First-principles data

Compound & Symmetry & System & Functional & Remark & Energy of substitution [eV] \\
\hline
CsRbCd2P2 & P-3m1 & C substituting for P, 1 in 8 & PBEsol+D3(BJ) & doubtful: it includes the strain energy of another functional's geometry & 4.4 \\
stannite Cu2ZnGeS4 & I-42m & O substituting for S, 1 in 16 & r2SCAN meta-GGA & - & -0.6 \\
Ge3Si & P3m1 & As substituting for Si (site 1 of 4), 1 in 12 & r2SCAN+rVV10 & - & 0.5 \\
stannite SnZnCu$_2$Se$_4$ & - & Cu-site Au (AuCu), 1 in every 8 substituted & MACE-MPA-0+D3(BJ) (machine-learned potential) & - & 0.7 \\
Ca2Bi2O7 & Imma & Zr substituting for Bi (site 1 of 2), 1 in 8 & DFT-LDA & doubtful: it includes the strain energy of another functional's geometry & -6.6 \\
NiMo$_3$B$_3$ & Cmcm & Mo-site Ta (TaMo) (15-fold site), 1 in every 18 substituted & DFT (PBEsol) & - & -0.7 \\
Y8Sb3Te4 & C2/m & P substituting for Te (site 3 of 3), 1 in 8 & DFT (PBEsol) & - & -0.8 \\
CdP2 & Pna21 & Fe substituting for Cd, 1 in 8 & DFT (PBEsol) & - & 1.2 \\
TlCd$_2$AgS$_4$ & I$\bar{4}$2m & S-site O (OS), 1 in every 16 substituted & DFT (PBEsol) & - & -0.3 \\
α-Li$_2$O & - & Li-site Fe (FeLi), 1 in every 32 substituted & r2SCAN+rVV10 & - & 4.4 \\
Y$_2$GeO$_5$ & C2/c & Ge-site Co (CoGe), 1 in every 4 substituted & HSE06 hybrid DFT & doubtful: it includes the strain energy of another functional's geometry & 3.4 \\
Bi$_3$Pt$_2$Te & P$\bar{3}$ & Te-site Se (SeTe), 1 in every 6 substituted & r2SCAN+SOC & doubtful: it includes the strain energy of another functional's geometry & 0.1 \\